{"formula": "Ta₂LaN₄", "sg": "Cmcm", "xc": "DFT (PBEsol)", "electronic density of states near the Fermi level (within about 0.4 eV) [states/eV per atom]": 0.174}
{"formula": "ScAgSe2", "sg": "P212121", "case": "(001) surface, 6.5 Å film", "xc": "DFT (PBEsol)", "surface energy γ [J m-2]": 0.4}
{"formula": "Tl₃AlAu₄Ti₄", "sg": "P-43m", "xc": "vdW-DF-cx", "remark": "doubtful: it includes the strain energy of another functional's geometry", "formation energy from the elements [eV per atom]": -0.2}
{"formula": "NbCu2", "sg": "I4/mmm", "case": "(110) surface, 9.6 Å film", "xc": "HSE12s", "remark": "doubtful: it includes the strain energy of another functional's geometry", "surface energy γ [J m-2]": 1.9}
{"formula": "enargite-type Cu₃PS₄", "case": "palladium on the copper site (PdCu) (site 1 of 2), 1 of 12 replaced", "xc": "DFT-LDA", "remark": "doubtful: it includes the strain energy of another functional's geometry", "substitution energy [eV]": 0.9}
{"formula": "Pt₃Y₂MgGe₄", "sg": "P-4m2", "case": "neutral missing yttrium atom (VY), 30-atom supercell, elemental reference states", "xc": "DFT (r2SCAN)", "energy of formation [eV]": 4.5}
{"formula": "TaLi₃O₄", "sg": "I-43m", "case": "zinc on the lithium site (ZnLi), 1 of 12 replaced", "xc": "PBEsol+SOC", "total magnetization of the cell [μ_B]": 0.988, "maximum local spin moment [μ_B]": 0.368, "highest atom-resolved orbital moment m_L in absolute value [μ_B]": 0.052}
{"formula": "AuCoRh₂La₆", "sg": "R3", "case": "neutral missing lanthanum atom (VLa) (site 1 of 2), supercell of 30 atoms", "xc": "WC", "electronic density of states near the Fermi level (within about 0.4 eV) [states/eV per atom]": 0.821}
{"formula": "Ga₂PtBa", "sg": "R-3m", "case": "(11-20)-oriented surface, 4.3 Å thick film", "xc": "DFT (r2SCAN)", "calculated bandgap [eV]": 0.0}
{"formula": "Al₄Ga₃ZnSr₂", "sg": "P-4m2", "case": "neutral missing strontium atom (VSr), 40-atom supercell, elemental reference states", "xc": "BEEF-vdW", "remark": "doubtful: it includes the strain energy of another functional's geometry", "energy of formation [eV]": 2.7}
{"formula": "Ni₅S₇O", "sg": "Cm", "xc": "DFT (PBEsol)", "V/N [Å³/atom]": 14}
{"formula": "Cd₂SSe", "sg": "Pmmn", "case": "(001)-oriented surface, 7.8 Å thick film", "xc": "DFT-LDA", "remark": "doubtful: it includes the strain energy of another functional's geometry", "surface energy γ [J m-2]": 0.6}
{"formula": "Ga₂PtZr", "sg": "Pnma", "case": "neutral missing platinum atom (VPt), 32-atom supercell, elemental reference states", "xc": "DFT (r2SCAN)", "energy of formation [eV]": 2.6}
{"formula": "Pt4S2Se5Te", "sg": "P3m1", "case": "neutral S vacancy (site 1 of 2), 36-atom cell, from the pure elements", "xc": "HSE06+D3(BJ)", "remark": "doubtful: it includes the strain energy of another functional's geometry", "energy of formation [eV]": 2.4}
{"formula": "Au₃Pt", "sg": "C2/m", "xc": "hybrid DFT (HSE06)", "electronic density of states near the Fermi level (within about 0.4 eV) [states/eV per atom]": 0.195}
{"formula": "RhNbTaTi", "sg": "P4mm", "case": "(110)-oriented surface, 9.0 Å thick film", "xc": "hybrid DFT (HSE06)", "remark": "doubtful: it includes the strain energy of another functional's geometry", "surface energy γ [J m-2]": 2.4}
{"formula": "Cu₇Ag", "sg": "Fmmm", "case": "cobalt on the copper site (CoCu) (site 2 of 3), 1 of 28 replaced", "xc": "DFT (r2SCAN)", "remark": "doubtful", "total magnetization of the cell [μ_B]": 1.681}
{"formula": "Al₂CuAgSe₄", "sg": "Amm2", "xc": "DFT (r2SCAN)", "V/N [Å³/atom]": 23}
{"formula": "SnK₂Br₄", "sg": "C2/m", "case": "(100)-oriented surface, 6.2 Å thick film", "xc": "N12", "electron affinity χ [eV]": 2.1}
{"formula": "UPt", "sg": "Cmcm", "case": "(001) surface, 9.9 Å film", "xc": "BEEF-vdW", "workfunction [eV]": 3.9}
{"formula": "kappa-phase Mo₄Zr₉O₃", "case": "sulfur on the oxygen site (SO), 1 of 6 replaced", "xc": "DFT-LDA", "electronic density of states near the Fermi level (within about 0.4 eV) [states/eV per atom]": 0.717}
{"formula": "TiAgAuGa", "sg": "P4/nmm", "xc": "DFT (r2SCAN)", "volumetric mass density [g/cm³]": 10.39, "mean NN distance [angstrom]": 2.802, "lattice constant a [angstrom]": 4.252, "unit-cell edge length c [angstrom]": 7.467, "average distance d_avg from Au to the 12 nearest atoms [angstrom]": 2.889, "average distance d_avg from Ag to the 12 nearest atoms [angstrom]": 2.889}
{"formula": "Ca2Zn4In3Ga", "sg": "P-4m2", "case": "neutral Ca-on-In antisite (5-fold site), 30-atom cell, from the pure elements", "xc": "r2SCAN+D3(BJ)-ATM", "remark": "doubtful: it includes the strain energy of another functional's geometry", "energy of formation [eV]": 0.6}
{"formula": "Sn₆ZrHfS₁₆", "sg": "Cm", "xc": "r2SCAN+D3(BJ)", "mixing energy relative to ZrSn₃S₈ and HfSn₃S₈ in the P3m1 structure [meV per atom]": 0.037}
{"formula": "Ga₃Al₃Ti₈", "sg": "C2/m", "xc": "DFT (PBEsol)", "formation energy from the elements [eV per atom]": -0.4}
{"formula": "Cd2ZnSSe2", "sg": "P3m1", "xc": "Stillinger-Weber (force field)", "V/N [Å³/atom]": 25}
{"formula": "BiSn₃Te₄", "sg": "R-3m", "case": "(10-10)-oriented surface, 6.6 Å thick film", "xc": "DFT (r2SCAN)", "workfunction [eV]": 4.1}
{"formula": "Al₄Pd₅Mg", "sg": "P4/mmm", "case": "(110)-oriented surface, 8.6 Å thick film", "xc": "HSEsol", "electronic density of states near the Fermi level (within about 0.2 eV) [states/eV per atom]": 0.328}
{"formula": "zinc-blende BeSe", "sg": "F-43m", "case": "Bi substituting for Be, 1 in 27", "xc": "DFT (PBEsol)", "remark": "doubtful", "substitution energy [eV]": 4.7}
{"formula": "Al₂CuRu₃", "sg": "P-3m1", "case": "(10-10)-oriented surface, 3.6 Å thick film", "xc": "rev-vdW-DF2", "workfunction [eV]": 4.6}
{"formula": "HgCd₂SeTe₂", "sg": "Cm", "xc": "PET-OMAD-S (machine-learned potential)", "min. optical phonon freq. at Γ (imag. as negative) [1/cm]": 23.58}
{"formula": "Zn₂Hg₃Se₅", "sg": "Cm", "case": "neutral missing mercury atom (VHg) (site 2 of 3), 30-atom supercell, elemental reference states", "xc": "TM", "remark": "doubtful: it includes the strain energy of another functional's geometry", "energy of formation [eV]": 1.7}